Calculated properties

Task: estimate the HISS result for a native Se interstitial in ZnSe (zinc selenide) (net spin 1 μB at charge +1 and 0 μB at charge 0) (remark: such values missed their lab check).
Answer: structural relaxation energy of the q = +1 state from the atomic positions of the q = 0 state 0.36 eV, Huang–Rhys factor for lattice relaxation after the charge-state change 0 → +1, evaluated in charge state +1 23, effective phonon frequency ħΩ for charge state +1 in the +1/0 configuration coordinate diagram 14 meV, structural relaxation energy of the q = 0 state from the atomic positions of the q = +1 state 0.42 eV, Huang–Rhys factor for lattice relaxation after the charge-state change +1 → 0, evaluated in charge state 0 23 and effective phonon frequency ħΩ for charge state 0 in the +1/0 configuration coordinate diagram 17 meV

Task: estimate the HSE06 result for P replacing Si paired with a native O interstitial in quartz (silica) (P3_221) (net spin 0 μB at charge +1 and 1 μB at charge 0, in a metastable form at charge 0) (remark: a lower electronic state was found; from an extrapolated curve; such values missed their lab check).
Answer: structural relaxation energy of the q = 0 state from the atomic positions of the q = +1 state 5.16 eV

Task: estimate the HSE06 result for interstitial Cu in α-Al2O3 (R-3c) (net spin 2 μB at charge +3 and 1 μB at charge +2) (remark: such values missed their lab check).
Answer: structural relaxation energy of the q = +3 state from the atomic positions of the q = +2 state 1.19 eV, Huang–Rhys factor for lattice relaxation after the charge-state change +2 → +3, evaluated in charge state +3 16, effective phonon frequency ħΩ for charge state +3 in the +3/+2 configuration coordinate diagram 64 meV, structural relaxation energy of the q = +2 state from the atomic positions of the q = +3 state 1.29 eV, Huang–Rhys factor for lattice relaxation after the charge-state change +3 → +2, evaluated in charge state +2 17 and effective phonon frequency ħΩ for charge state +2 in the +3/+2 configuration coordinate diagram 66 meV

Q: What does HISS give for substitutional Tc in Si (silicon) (net spin 2 μB at charge +1 and 1 μB at charge 0) (remark: such values missed their lab check)?
A: The structural relaxation energy of the q = +1 state from the atomic positions of the q = 0 state is 0.09 eV, the Huang–Rhys factor for lattice relaxation after the charge-state change 0 → +1, evaluated in charge state +1 is 2.4, the effective phonon frequency ħΩ for charge state +1 in the +1/0 configuration coordinate diagram is 36 meV, the structural relaxation energy of the q = 0 state from the atomic positions of the q = +1 state is 0.09 eV, the Huang–Rhys factor for lattice relaxation after the charge-state change +1 → 0, evaluated in charge state 0 is 2.4 and the effective phonon frequency ħΩ for charge state 0 in the +1/0 configuration coordinate diagram is 39 meV.

Task: estimate the HSE06 result for Si replacing Hf in ferroelectric orthorhombic hafnium oxide (net spin 0 μB at charge 0 and 1 μB at charge -1, in a metastable form at charge 0) (remark: such values missed their lab check).
Answer: structural relaxation energy of the q = 0 state from the atomic positions of the q = -1 state 2.13 eV, Huang–Rhys factor for lattice relaxation after the charge-state change -1 → 0, evaluated in charge state 0 49, effective phonon frequency ħΩ for charge state 0 in the 0/-1 configuration coordinate diagram 40 meV, effective phonon frequency ħΩ for charge state -1 in the 0/-1 configuration coordinate diagram 26 meV and spectral width of the emission at T = 0 K (h⁺ capture, initial q = -1) 0.49 eV

Task: estimate the DD-r2SCAN result for Ga on Al's site next to a vacancy of Al in wurtzite AlN (P63mc) (net spin 3 μB at charge 0 and 2 μB at charge -1) (remark: such values missed their lab check).
Answer: structural relaxation energy of the q = 0 state from the atomic positions of the q = -1 state 0.71 eV, Huang–Rhys factor for lattice relaxation after the charge-state change -1 → 0, evaluated in charge state 0 11, effective phonon frequency ħΩ for charge state 0 in the 0/-1 configuration coordinate diagram 57 meV, structural relaxation energy of the q = -1 state from the atomic positions of the q = 0 state 0.73 eV, Huang–Rhys factor for lattice relaxation after the charge-state change 0 → -1, evaluated in charge state -1 11 and effective phonon frequency ħΩ for charge state -1 in the 0/-1 configuration coordinate diagram 60 meV

Q: What does HSE06 give for Si on Sn's site in rutile SnO2 (P42/mnm) (net spin 1 μB at charge +1 and 0 μB at charge 0) (remark: from an extrapolated curve; such values missed their lab check)?
A: The structural relaxation energy of the q = +1 state from the atomic positions of the q = 0 state is 1.12 eV and the Huang–Rhys factor for lattice relaxation after the charge-state change 0 → +1, evaluated in charge state +1 is 34.

Q: What does r²SCAN give for Cr on La's site in hexagonal La2O3 (P-3m1) (net spin 4 μB at charge -1 and 5 μB at charge -2, in a metastable form at charge -1) (remark: one charge is never the lowest (negative U); the spin is unsure; such values missed their lab check)?
A: The structural relaxation energy of the q = -1 state from the atomic positions of the q = -2 state is 0.99 eV, the Huang–Rhys factor for lattice relaxation after the charge-state change -2 → -1, evaluated in charge state -1 is 24, the effective phonon frequency ħΩ for charge state -1 in the -1/-2 configuration coordinate diagram is 35 meV, the structural relaxation energy of the q = -2 state from the atomic positions of the q = -1 state is 0.79 eV, the Huang–Rhys factor for lattice relaxation after the charge-state change -1 → -2, evaluated in charge state -2 is 22 and the effective phonon frequency ħΩ for charge state -2 in the -1/-2 configuration coordinate diagram is 29 meV.